First-principles data

compound  space group  case  method  lattice parameter c [Å]  density [g/cm^3]  mean nearest-neighbour distance [Å]  distance from magnesium to the closest atom in its first coordination shell [Å]  longest Mg bond length in the first coordination shell [Å]  mean transverse strain ε_trans [%]
MgCdGe2As4  I-4  -1% uniaxial strain along [100]  HSE06  11.26  4.843  2.487  2.609  2.610  0.356